DFT results

Calculations on trigonal AlGaInN3 in P3m1, no. 156 (uniaxial [0001] strain of +1.2%) with HSE06@PBE yield a calculated direct band gap of 1.455 eV.
With PBE+U, we obtain for MgCdFeF6 in C2/c a largest local spin magnetic moment μ_spin of 3.780 μ_B.